First-principles data

We ran r2SCAN meta-GGA on Fr2TaCl6 (Fm-3m, No. 225) and found that its density of states within about 0.2 eV of the Fermi energy is 1.327 states/eV per atom.

When a (100) thin film of InSnBi (thickness of about 9 Å, with substitution of the outermost In by Hg) is calculated with GAM, the density of states within about 0.2 eV of the Fermi energy is 0.456 states/eV per atom.